Calculated properties

Compound, Space group, Case, Theory, Remark, Result, experiment
half-Heusler NiHfSi, -, at 16 gigapascals, PET-OMat-S+D3(BJ) (machine-learned potential), without LO-TO splitting, highest zone-center phonon 363 cm-1, -
In₂HgBa₂O₆, "R3̄m, rhombohedral", -, PBE+D3, -, volume 20.0 Å³/atom, -
Al₂NCl, -, "2D sheet, +0.75% in-plane biaxial strain", PET-OMAD-S (machine-learned potential), -, "energy relative to the unstrained cell 0.710 meV/atom; mean in-plane stress, positive in tension 0.400 N/m", -
NiClI, -, 2D sheet, DFT-PBEsol, doubtful, electron affinity 5.91 eV, -
SnZrBa₂O₆, "P4/mmm, tetragonal", lattice fixed to that of Pb₂ZrSnO₆, SevenNet-l3i5 (machine-learned potential), -, bulk modulus 173 GPa, -
VWTe₄, -, 2D sheet, DFT-PBEsol, doubtful, work function 4.72 eV, -
Tl₃ClBr₂, "P6̄m2, hexagonal", -1.2% isotropic strain within the (0001) plane, PET-MAD-S 1.6 (machine-learned potential), -, lowest optical phonon at the zone centre (negative if imaginary) 26.73 cm⁻¹, -
InLiCs₂I₆, "P4/mmm, tetragonal", at 0.5 gigapascals, DFT-PBEsol, -, volume 39.7 Å³/atom, -
PbNi₂SrO₆, "Amm2, orthorhombic", -, PBE+U, -, magnetic moment 0.19 μB/atom, -
ZnB₄Pb, "Pmmm, orthorhombic", -, DFT-r2SCAN, -, density of states within about 0.2 eV of the Fermi level 0.243 states/eV per atom, -
zinc silicon nitride, "P3m1, trigonal", -, DFT (LDA), -, volume 10.2 Å³/atom, -
NbTa₃O₁₀, "Pm, monoclinic", -, DFT-PBE, -, shortest distance from O to its first shell of neighbours 1.798 Å; longest distance from O to its first shell of neighbours 2.239 Å, -
aluminum niobate, "P2₁, monoclinic", -, SevenNet-0 (machine-learned potential), -, bulk modulus 86 GPa, -
Ga₂YN₃, "Cmcm, orthorhombic", lattice fixed to that of YSc₂N₃, MACE-MPA-0 (machine-learned potential), -, lowest optical phonon at the zone centre (negative if imaginary) -257.9 cm⁻¹, -
osbornite (titanium nitride), -, +2.4% isotropic strain within the (001) plane, DFT-PBE, -, density 5.164 g/cm³; mean distance to the nearest neighbour 2.102 Å; shortest distance from Ti to its first shell of neighbours 2.102 Å; longest distance from Ti to its first shell of neighbours 2.176 Å; strain normal to the (001) plane -1.090 %, "unstrained TiN (face-centred cubic, Fm-3m): density = 5.4 g/cm³ (298 K)"
NiPtTi₂Si₄, "Pm, monoclinic", -, DFT-PBE, doubtful: it includes the strain energy of another functional's geometry, formation energy -0.48 eV/atom, -
L12 AuAg₃, -, -, BLYP, doubtful, mean Fermi velocity 10.20 10⁵ m/s, -
titanium trialuminide, "C2/m, monoclinic", -, DFT-PBE, -, density of states within about 0.2 eV of the Fermi level 0.541 states/eV per atom, -
Al₂O₂Se, "I4/mmm, tetragonal", -, SevenNet-0 (machine-learned potential), without LO-TO splitting, highest zone-center phonon 711 cm-1, -
NbN, P63mc, -, DFT-PBEsol, -, density of states within about 0.2 eV of the Fermi level 0.291 states/eV per atom; mean Fermi velocity 3.267 10⁵ m/s, -
Pt₂Co₃Fe₅, "R3̄m, rhombohedral", -, PET-OMat-S (machine-learned potential), -, elastic constant C11 253.5 GPa; elastic constant C12 163.2 GPa; elastic constant C13 108.2 GPa; elastic constant C33 288.0 GPa; elastic constant C44 27.92 GPa, -
lead(II) oxide, -, "2D sheet, uniaxial strain of +3% in the sheet plane, transverse to the shortest primitive vector", DFT-PBE, -, theoretical band gap 2.52 eV, -
PtTe, R-3m, +2% biaxial strain in the (0001) plane, PBE+D3(BJ), -, strain normal to the (0001) plane -2.436 %, -
2H-tin disulfide, "P3̄m1, trigonal", -0.5% isotropic strain within the (0001) plane, DFT (LDA), -, theoretical smallest direct gap 1.745 eV, "unstrained SnS2 (CdI2 type (C6), P-3m1): smallest direct gap = 2.88 eV (direct transition, optical absorption)"
SnTiS₄, "P3m1, trigonal", -2% isotropic strain within the (0001) plane, MACE-MPA-0+D3(BJ) (machine-learned potential), -, "energy relative to the unstrained cell 9.488 meV/atom; mean in-plane stress, positive in tension -3.868 GPa", -
GeSc₂Se₂Te₂, "Imm2, orthorhombic", -, DFT-PBE, -, volume 26.7 Å³/atom, -
hexagonal gallium telluride, "P6₃/mmc, hexagonal", -, PBE+D3(BJ), -, formation energy -0.31 eV/atom, "GaTe (C2/m): formation enthalpy = -78.8 kJ/mol (298 K, calorimetry)"
Co₂PGe, "P6̄m2, hexagonal", -, PET-OMat-S (machine-learned potential), -, bulk modulus 167 GPa, -
MoWSeTe₃, "P3m1, trigonal", -0.8% isotropic strain within the (0001) plane, DFT-HSE06, -, theoretical smallest direct gap 1.196 eV, -
CuMnP, "P6̄2m, hexagonal", -, MACE-MPA-0 (machine-learned potential), -, elastic constant C44 42.88 GPa, -
La₂BeSb₂S, "P6̄m2, hexagonal", -, DFT-PBE, -, volume 34.9 Å³/atom, -
BiVC2, P63mc, "+2.4% biaxial strain in the (0001) plane, other dimensions held", PBE+D3(BJ), -, mean distance to the nearest neighbour 2.034 Å; shortest distance from C to its first shell of neighbours 1.913 Å; longest distance from C to its first shell of neighbours 2.004 Å, -